Compound & Symmetry & Case & Theory & Remark & Isotropic hyperfine constant a(²⁹Si) [MHz] & Axial spin-dipolar term b of the ²⁹Si A-tensor (A∥ = a$_{iso}$ + 2b) [MHz] \\
\hline
alpha-quartz SiO$_{2}$ & - & aluminum-carbon pair ($\mathrm{Al_{Si}}$–$\mathrm{C_{Si}}$), charge +1, spin 1, about C1 symmetry, nucleus: Si with 4 O at 1.59 to 1.68 Å, 4.41 Å from the atom with the most spin & HSE06 hybrid DFT & the isotropic part lacks core polarization & 14.2 & 0.38 \\
4H-SiC & - & boron-boron pair ($\mathrm{B_{C}}$–$\mathrm{B_{Si}}$), 4H polytype, charge -1, spin 1/2, on the hexagonal site of Si and the quasi-cubic site of C, about Cs symmetry, nucleus: Si with 4 C at 1.89 to 1.92 Å, 3.05 Å from the atom with the most spin & PBEsol on HSE06 geometries & the isotropic part lacks core polarization & -10.7 & -2.63 \\
diamond cubic Si & Fd-3m, No. 227 & substitutional thallium atom ($\mathrm{Tl_{Si}}$), charge 0, spin 1/2, about C3v symmetry, nucleus: Si with 4 Si at 2.35 to 2.36 Å, 3.71 Å from the atom with the most spin, mean of 3 alike & r2SCAN on HSE06 geometries & probably depends on the cell's size; the isotropic part lacks core polarization & -11.4 & -4.18 \\
Si$_{2}$N$_{2}$O & Cmc2$_{1}$, No. 36 & vacancy-vacancy pair ($\mathrm{V_{O}}$–$\mathrm{V_{O}}$), charge -1, spin 1/2, about Cs symmetry, nucleus: Si with 1 O at 1.64 Å and 3 N at 1.72 to 1.74 Å, 3.07 Å from the atom with the most spin, mean of 2 alike & HSE06 hybrid DFT & the isotropic part lacks core polarization & -15.5 & -0.66 \\
β-Si$_{3}$N$_{4}$ & P6$_{3}$/m, No. 176 & silicon-site tantalum ($\mathrm{Ta_{Si}}$), charge 0, spin 1/2, about Cs symmetry, nucleus: Si with 4 N at 1.69 to 1.74 Å, 3.04 Å from the atom with the most spin, mean of 2 alike & r2SCAN on HSE06 geometries & the isotropic part lacks core polarization & -51.4 & -2.96 \\
zinc-blende SiGe & F-43m & P on Si's site next to a vacancy of Si, an ordered alloy, charge 0, spin 1/2, about C1 symmetry, nucleus: Si with 4 Ge at 2.39 to 2.42 Å, 5.91 Å from the atom with the most spin & HSE06 hybrid DFT & the ground state is unsure; the isotropic part lacks core polarization & -15.9 & -4.12 \\
HfSiO$_{4}$ & I4$_{1}$/amd, No. 141 & vacancy-hydrogen pair ($\mathrm{V_{O}}$–$\mathrm{H_{i}}$), charge 0, spin 1/2, about Cs symmetry, nucleus: Si with 4 O at 1.62 Å, 7.27 Å from the atom with the most spin & HSE06 hybrid DFT & this charge is never the stable one; the isotropic part lacks core polarization & -14.6 & -0.76 \\